First-principles data

When a neutral Sc vacancy in ScAl (Pm-3m) (Sc-rich) is calculated with DFT-r2SCAN, the formation energy E_f is 0.79 eV.
When Ti4Y3LuO14 (C2/c) is calculated with DFT-r2SCAN, the theoretical density is 5.57 g/cm3, the energy above the convex hull of competing phases is 11 meV/atom and the cohesion energy is 7.05 eV atom⁻¹.
We ran HSEsol on Cd16ThGe15As32 (P-4) and found that its magnetic moment per atom is 0.00 μ_B/atom.
We ran DFT-r2SCAN on the GaCoNb4(332) surface (P4/mcc) (NM calculation) and found that its surface energy per unit area is 2.51 J m⁻².